Computed values

Q: What does r2SCAN+rVV10 give for Ge1 In3 Sn2 Te6 (space group C2/m)?
A: The resistivity times mean free path along worst axis is 21.1 ×10⁻¹⁶ Ω m².

Q: What does r2SCAN+rVV10 give for Co2MnNb4Se12 (space group C2/m)?
A: The magnetisation is 0.006 T and the spin polarisation at Fermi level is -50 %.

Task: estimate the DFT (r2SCAN) result for Bi2O(SeO4)2 (space group P-1).
Answer: mean Bader basin volume (Bi) 18.9 Å³, mean Bader basin volume (Se) 8.2 Å³ and mean Bader basin volume (O) 15.4 Å³

Q: What does r2SCAN+rVV10 give for Mo2 O11 Sb2 (space group R-3m)?
A: The distance to the next valence band is 0.05 eV.